monoclinic hafnia, Br substituting for O (Br_O), charge +2, spin 1/2, on the O site with 3 Hf at a mean 2.08 Å, about C1 symmetry, nucleus: O with 4 Hf at 2.17 to 2.28 Å, 4.89 Å from the atom with the most spin
functional: DFT-HSE06
remark: this charge is never the stable one
¹⁷O A-tensor eigenvalue of smallest magnitude: -2.94 MHz
¹⁷O A-tensor eigenvalue of intermediate magnitude: -2.98 MHz
principal component of A(¹⁷O) with the largest absolute value: -15.6 MHz
core spin-polarisation contribution to A_iso(¹⁷O): 3.45 MHz

OH-terminated α-cristobalite SiO2(101) with 4.9 single Si-OH groups per nm², band of the bend of CH bonded to two C and Hf (mixed with the C-C stretch of CH bonded to two C and Hf; skeletal bend at Hf bonded to six C and two O; the 4th highest in wavenumber of 7 such; one mode per cell) at the reacting site after the step O-H* + Hf(MeCp)2Me(OMe) → O-Hf(MeCp)Me(OMe)* + MeCpH, slab model with a cell area of 1.6 nm²
functional: r2SCAN+rVV10
remark: such values missed their lab check in r2SCAN+rVV10; the product may have lower forms
band position (harmonic approximation): 956 cm⁻¹

gallium nitride, Zn–S complex (Zn_Ga–S_N), charge 0, atom: Ga with 3 N at 1.92 Å and 1 S at 2.23 Å, 2.2 Å from the defect
functional: DFT-r2SCAN
net Bader charge on Ga in the ground state: 1.54 e
Ga Bader charge variation ΔQ with respect to the perfect lattice: -0.07 e

4H-silicon carbide, Ti–As complex (Ti_Si–As_Si), 4H polytype, charge 0, spin 1/2, on the hexagonal site of Si and the quasi-cubic site of Si, about Cs symmetry, nucleus: Si with 4 C at 1.83 to 1.90 Å, 3.11 Å from the atom with the most spin, mean of 2 alike
functional: DD-PBE0 on HSE06 geometries
net unpaired spin inside the atomic Voronoi polyhedron: 0.007 electrons

CH3OH(ad) → CH2OH(ad) + H(ad) on Cp/Ru(0001) (Cp precoverage 1.3 × 10¹⁴ cm⁻²), periodic surface cell of 1.59 square nanometres
functional: RPBE//rev-vdW-DF2
remark: the clean surface's cell may differ in width
transition-state destabilisation relative to the clean surface, both energies referenced to the gas (positive = less stable): 0.19 eV